First-principles data

| formula | space group | case | method | remark | result |
|---|---|---|---|---|---|
| the gas-phase reaction B(SMe)3 → B(SMe)2 + SMe | - | - | ωB97M(2)//PBE0-D3(BJ) | not checked against measurements | enthalpy of bond dissociation at 298 K 417.7 kJ/mol |
| amorphous ternary oxide containing gallium and zinc in a mole ratio of 1 to 2 | - | O atom (neighbours Ga at 1.93 Å (which has 3 O), Zn at 1.99 Å (4 O), Zn at 2.00 Å (4 O), Zn at 2.08 Å (3 O); 2.46 Å from the defect) at an O vacancy holding one H (charge 0; as H on metal; the missing O was bonded to 1 Ga and 3 Zn; nearest metals Zn at 1.7 Å, Zn at 1.9 Å, Zn at 2.3 Å, Ga at 2.7 Å and Zn at 3.3 Å) | LAK on r2SCAN geometries | not checked against measurements; a learned potential made the glass; this form is never the stable one in HSE06 | ¹⁷O a_iso -70.2 MHz; principal ¹⁷O hyperfine coupling constant of smallest magnitude -59.2 MHz; intermediate-magnitude principal value of the ¹⁷O hyperfine tensor -59.5 MHz; largest-magnitude principal value of the ¹⁷O hyperfine tensor -91.9 MHz |
| the gas-phase dissociative electron attachment e⁻ + AlF2I → AlF2⁻ + I | - | - | r2SCAN-D4//ωB97X-D3(BJ) | not checked against measurements | thermodynamic threshold energy at 0 K 1.63 eV |
| lanthanum zirconium antimonide La3ZrSb5 | P6_3/mcm | r2SCAN structure | DFT (r2SCAN) | without dispersion, so weakly bound layers or chains may lie too far apart | average Fermi velocity 6.73 ×10⁵ m/s |
| ruthenium aluminide (RuAl) | Pm-3m | hydrogen trapped by the aluminum vacancy, H next to 1 Ru and 1 Al, one Ru atom moved from its own site to a site of Al | DFT (r2SCAN) | - | Bader charge on H -0.44 e; V_Bader(H) 5.6 Å^3 |
| interstitial O atom in the vicinity of the a-SiO2/a-InGaZnO4 interface | - | 0.4 Å into the amorphous InGaZnO4 from interface 2, bonded to 1 O + 1 Si at charge +1, bonded to 1 Si + 1 Zn at charge -2 | hybrid DFT (HSE06) | one site in one model; the defect moves or rebonds away from this site | net spin moment of the cell at charge -1 1 Bohr magnetons; shortest bond length of the O atom, to Si, charge state -1 1.573 Å; IAO charge of the O atom, charge state -1 -1.08 e; peak single-atom spin from Hirshfeld population analysis, on O, in the -1 charge state 0.71 Bohr magnetons |
| an isolated pair of neutral Cd atoms | - | lowest electronic state found, relative to the separate atoms | scalar-relativistic LDA | not checked against measurements | interaction potential at an internuclear distance of 2.4 Å 0.443 eV; interaction potential at an internuclear distance of 2.6 Å 0.010 eV; interaction potential at an internuclear distance of 2.8 Å -0.163 eV; interaction potential at an internuclear distance of 3 Å -0.217 eV |
| low-density a-InGaZnO4 (ρ = 4.75 g/cm³) | - | Zn atom (bonded to 4 O; 3.10 Å from the defect) at interstitial H (charge -1; as H on metal; nearest metals Ga at 1.6 Å, In at 2.9 Å, Zn at 2.9 Å, In at 3.1 Å and Zn at 3.1 Å) | LAK on r2SCAN geometries | such values missed their lab check; a learned potential made the glass; the structure isn't a minimum in HSE06; usually not the lowest form at this charge; includes a lasting rearrangement of the glass | nuclear quadrupole coupling constant C_Q of ⁶⁷Zn 18.3 MHz |
| amorphous In-Ga-Zn oxide (In:Ga:Zn = 3:1:1) | - | In atom (bonded to 6 O; 3.09 Å from the defect) at interstitial H (charge -1; as a hydroxyl; nearest metals Zn at 2.3 Å, Zn at 2.5 Å, In at 2.5 Å, In at 2.8 Å and Ga at 3.0 Å) | DFT (r2SCAN) | such values missed their lab check, which had only other elements; a learned potential made the glass; metals trap two of the electrons, and in HSE06 such forms are almost never as stable as charge +1; includes a lasting rearrangement of the glass | quadrupole coupling constant C_Q of ¹¹⁵In -185 MHz; asymmetry parameter η of the electric field gradient tensor 0.82 |
| the reaction AlF2I* → AlF2* + I* on Al-terminated Al3Ta(110) | - | - | optB88-vdW//rev-vdW-DF2 | the same calculation in rev-vdW-DF2 missed its lab check | energy barrier for the surface reaction from the adsorbed initial state 0.59 eV; ETS − E(gas-phase reactant) -1.95 eV |
| the aqueous cleavage of the Si-O bond of Si(OH)2-O in the ring Si(OH)2O(SiH2O) (a cluster model of strained SiO2) by F⁻ | - | 3 further explicit waters, etchant at 1 mol/L, associative path | B3LYP-D4/C-PCM | this method missed its lab check | free-energy increase ΔG at 25 °C between the two states identified by ωB97M-V as setting the barrier 23.6 kJ/mol |
| KAg2 | P63/mmc | r2SCAN structure | HSE06 + Boltzmann transport with a constant relaxation time | the same calculation in r2SCAN missed its lab check on Hall coefficients for a constant mean free path | ordinary Hall effect (OHE) coefficient in a weak a-axis magnetic field at 295 K (negative for electrons) -1.54 ×10⁻¹⁰ m³/C; low-field ordinary Hall coeff. (295 K, B ∥ c, n-type negative) -3.32 ×10⁻¹⁰ m³/C; ordinary RH at 295 K (low-field limit, directional average, negative if electron-like) -2.13 ×10⁻¹⁰ m³/C |
| β-Si3N4(0001) slab carrying 6.0 OH and 6.0 NH surface groups per nm² | - | reaction O-H* + MoO2Cl2 → O-MoO2Cl* + HCl at a full inhibitor layer of bis(dimethylamino)dimethylsilane (bound by SiMe2(NMe2)2 + H* → SiC4H12N* + C2H7N; 2.0 per nm²), 1.50 nm² cell, gas at 10 Pa | transition-state theory on HSE06-D3(BJ)//r2SCAN+rVV10 | not checked against measurements; an unconfirmed saddle; the slab has a lower form; with estimated vibrations | base-10 logarithm of the per-site net rate in s⁻¹ at 250 °C, assuming no competing reactions -10.8; base-10 logarithm of the per-site net rate in s⁻¹ at 400 °C, assuming no competing reactions -8.7; base-10 logarithm of the per-site net rate in s⁻¹ at 550 °C, assuming no competing reactions -7.4 |
| single W atom on defective monolayer h-BN (free-standing, single N vacancy) | - | - | RPBE on r2SCAN+rVV10 geometries | the same calculation in r2SCAN+rVV10 missed its lab check | Eb at the lowest-energy site, relative to the free atom (positive = bound) 4.11 eV; transition-state energy for penetration relative to the free atom -1.38 eV; energy of the lowest-energy site referenced to the adatom on the pristine sheet -4.23 eV; ΔETS for passing through the sheet (ref. adatom on pristine sheet) -1.49 eV |
| Pd5In3 | Pbam | r2SCAN structure, axes c < a < b | DFT (r2SCAN) | - | specific Sharvin conductance, (001) plane 0.505 ×10¹⁵ S/m²; specific Sharvin conductance, (100) plane 0.466 ×10¹⁵ S/m²; specific Sharvin conductance, (010) plane 0.467 ×10¹⁵ S/m²; specific Sharvin conductance, (110) plane 0.451 ×10¹⁵ S/m²; specific Sharvin conductance, (101) plane 0.487 ×10¹⁵ S/m²; specific Sharvin conductance, (011) plane 0.505 ×10¹⁵ S/m² |
| amorphous SiO2 with 4.1 OH/nm² | - | band of the O-H stretch of OH bonded to Si (2 modes per cell), 1.5 nm² cell | rev-vdW-DF2 | not checked against measurements; one small patch, and a learned potential made the glass | infrared intensity I⊥ (per cell, field perpendicular to the surface plane) 61 km/mol |